First-principles data

## dissociative electron attachment to gas-phase SiCl2(OH) yielding Cl⁻ and SiCl(OH)
PBE0-D3(BJ)//ωB97X-D3(BJ) results
remark: not checked against measurements
thermochemical threshold Eth(0 K): -0.65 eV

## wurtzite GaN, (0001) film at -1% biaxial strain
r²SCAN+rVV10 results
ECN(Ga): 4.0
mean bond length around Ga: 1.934 Å
ECN(N): 4.0
mean bond length around N: 1.934 Å

## otherwise hydrogen-covered silicon (001)-(2×1) surface, reaction Br* + H* → HBr(g) (recombinative desorption) at neighbouring atoms of two dimers in one row (Si-Br and Ge-H), surface supercell of 2.36 nm²
RPBE//r²SCAN+rVV10 results
remark: not checked against measurements
E_rxn to fully separated products: 2.44 eV

## α-cristobalite SiO2(101) with 2.4 OSiMe3 and 2.4 OH per nm², surface O atom (bonded to H and Si, and to Al of the adsorbate; 3.4 Å below the adsorbate-free surface's top heavy atom) beside intact adsorbed AlMe2Cl, coverage 0.61 per nm²
PBEsol ΔSCF on r²SCAN+rVV10 geometries results
remark: its lab check passed, but had no case like this; one of several forms of this termination
O 1s BE (vs. E_vac of the adsorbate-free surface, one-point calibration to experiment): 539.03 eV
O 1s binding energy shift relative to the substrate peak: 1.81 eV

## low-density amorphous InGaZnO4 (5.53 g/cm³), O atom (neighbours Ga at 1.80 Å (which has 4 O), Zn at 1.95 Å (4 O), In at 2.08 Å (3 O); 1.72 Å from the defect) at an O vacancy (charge 0; the missing O was bonded to 3 In and 1 Ga; nearest metals In at 2.2 Å, Ga at 2.2 Å, In at 2.4 Å, In at 2.8 Å and In at 3.0 Å)
r²SCAN with a full core hole results
remark: such values missed their lab check; a learned potential made the glass
defect-induced shift of the same atom's O K-edge onset: 0.66 eV
ΔE_centroid (O K-edge XAS, relative to the same atom without the defect): 0.00 eV

## ZrO2 in the polar orthorhombic Pca2₁ phase with Y on 6.25% of the cation sublattice, layered by filling adjacent cation planes ⊥ b in turn, and charge-compensating vacancies on 1.56% of O sites, lowest unconstrained ferroelectric switching pathway identified for 32 f.u., Zr30Y2O63 supercell, zero external stress
HSE06 on r²SCAN+rVV10 geometries results
remark: not checked against measurements
polarization reversal barrier: 21.0 meV per formula unit

## gallium-doped Hf0.5Zr0.5O2, monoclinic P21/c polymorph, 6.25% cation-site substitution, 1.56% of O sites vacant as compensation, epitaxial constraint: polar phase (111), biaxial strain -1%, orientation of lowest energy for this phase, 1 SQS, Hf15Zr15Ga2O63
HSE06 on r²SCAN+rVV10 geometries results
remark: not checked against measurements; the monoclinic phase is strongly distorted
shift of the highest occupied level from its position in the polar Pca2_1 film, using anion alignment: -0.17 eV
CBM position referenced to the CBM of the polar Pca21 film, using anion alignment: 0.38 eV

## reaction Mo(PhEt)2* + O* → Mo(PhEt)* + cyclo[C(CH2CH3)CHCH(O)CHCHCH]* on Mo(111), PhEt: ethylbenzene
harmonic transition-state theory on rev-vdW-DF2 results
remark: this method missed its lab check on barriers; only an estimate, as no saddle converged
log10 k_fwd (s⁻¹ per site, unit coverages) at 200 °C: 11.8
log10 k_fwd (s⁻¹ per site, unit coverages) at 300 °C: 11.9
log10 k_fwd (s⁻¹ per site, unit coverages) at 400 °C: 12.0
log10 of the reverse rate constant in s⁻¹ at 300 °C, per site at unit coverages: -8.8

## [Bi(C3H4N2)(H2O)7]³⁺ dissolved in water, dodecahedral, singlet, ligand bound by 1 ring N, protonated at ring N; ligand, in any protonation state: pyrazole
B3LYP-D4/C-PCM with 12 explicit outer waters results
Bi–N(ligand ring) bond length (mean): 2.470 Å
average Bi–O distance to the coordinated water molecules: 2.557 Å
number of solute–outer water hydrogen bonds with the solute as donor: 14
hydrogen-bond number NHB (donor: outer waters, acceptor: solute): 4

## hydroxylated bixbyite Y2O3(111) with 3.1 bridging OH/nm², reaction O-H* + MoO2Cl2 → O-MoO2Cl* + HCl (first ligand exchange), surface supercell of 1.94 nm²
r²SCAN+rVV10 results
remark: this method missed its lab check on barriers; a higher saddle may lie on the way; a lower path may exist
surface reaction barrier from the adsorbed reactant, E_act: 1.91 eV
relative energy of the transition state (zero = separated reactants): -1.11 eV
reverse activation energy from the adsorbed products: 0.44 eV

## zinc blende Al0.75Sc0.25N with substitutional O on 6.25% of anions, charge-compensated by cation vacancies on 2.08% of the cation sublattice, no applied stress, one SQS realization with cell contents Al35Sc12N45O3
LDA results
remark: not checked against measurements
energy difference from the wurtzite phase, E − E_wurtzite: 111.9 meV per formula unit

## the aqueous equilibrium [CeF(H2O)7]²⁺ ⇌ [CeF(OH)(H2O)6]⁺ + H⁺
PBE0-D3(BJ)/SMD//B3LYP-D4 with 12 explicit outer waters results
remark: the same calculation in ωB97M-V/SMD missed its lab check; the method's mean absolute error on like measurements is 2.2 log units; a structure keeps a stray imaginary mode
pKa (25 °C): 8.3